First-principles data

## α-quartz SiO₂, K–C complex (Kᵢ–C_{O}), charge -1, atom: K with 8 O at 2.49 to 3.01 Å and 1 Si at 3.00 Å, part of the defect
PBEsol ΔSCF on r2SCAN geometries results
remark: such values missed their lab check, which had only other elements
core-level K 2p binding-energy shift (relative to interstitial K at charge +1): -1.29 eV